Formula; Space group; System; Theory; Result
Hf2S5SeTi; Cm; sheet, 3 layers; PET-OMat-S+D3(BJ) (machine-learned potential); cleaving energy 0.45 J m-2
Ag2S2Sr; I41/amd; neutral silver vacancy (VAg), 30-atom cell; DFT-PBEsol; "calculated largest gap near EF 1.499 eV; calculated occupied-unoccupied gap 0.000 eV"
IrMgSc2; -; (110) film, about 9 Å thick (on the ordered crystal's own axes); HISS; calculated band gap Eg 0.00 eV
NbP3Ta2; -; (10-10) film, about 10 Å thick ({11-20} on the underlying hexagonal axes), with Mo for the outermost Ta; DFT-HSE06; density of electronic states g(E) within roughly 0.2 eV on either side of the Fermi level 0.476 states/eV per atom